First-principles data

| Crystal | Space group | Case | Functional | Remark | Result | observed |
|---|---|---|---|---|---|---|
| Nb2MnPd9 | P4/mmm | - | DFT (PBEsol) | without LO-TO splitting | maximum zone-center phonon frequency (no LO-TO splitting) 226 cm⁻¹ | - |
| Ag₂S₂Sr | I4/mmm, tetragonal | - | rMGGAC | - | directional harmonic mean hole mass ⟨1/mh*⟩⁻¹ 0.668 mₑ | - |
| Cu₅Lu | F4̄3m, cubic | - | r2SCAN meta-GGA | - | atomic volume 14 Å³ per atom | - |
| B₃MoV | Cmcm, orthorhombic | - | HSE12s | doubtful: it includes the strain energy of another functional's geometry | total-energy difference E − E(ordered C2/m) 38.03 meV per atom | - |
| AlInS3 | R3m | - | DFT-LDA | - | enthalpy of formation -0.9 eV atom⁻¹ | - |
| Al₅B₂P₇ | R3m, rhombohedral | - | DFT (PBEsol) | - | computed Eg^dir 1.080 eV | - |
| AlCr₄ | I4/m, tetragonal | - | LAK | - | DOS near EF (about ±0.2 eV) 0.597 states/eV per atom | - |
| HfZrTa4Mo2C6 | Pm | -1.5% biaxial strain in the (010) plane | HSE06 hybrid DFT | - | atomic volume 12 Å³ per atom | - |
| O₆Pb₂RuTa | P4/mmm, tetragonal | (110)-plane biaxial strain: +1% | r2SCAN meta-GGA | - | strain perpendicular to the (110) plane -0.941 % | - |
| MnSO4 | Cmcm | -2.4% biaxial strain in the (001) plane | optB86b-vdW | - | magnetic moment 0.8 μB/atom | - |
| 6H-carborundum | P6₃mc, hexagonal | +0.75% shear deformation between [11̄00] and [112̄0] | HLE17 | - | strong optical absorption onset E_onset at 10 μm⁻¹ 5.389 eV; reflectivity at 589 nm 19.11 %; refractive index n (λ = 589 nm) 2.553; optical constant k at λ = 589 nm 0.000; refractive index n (λ = 193 nm) 3.938; optical constant k at λ = 193 nm 0.891 | unstrained SiC (α, 6H, P63mc): refractive index 2.67 |
| BaCuTe₂ | P4/nmm, tetragonal | (001)-plane biaxial strain: +1% | DFT (PBEsol) | - | computed energy gap 0.0 eV | - |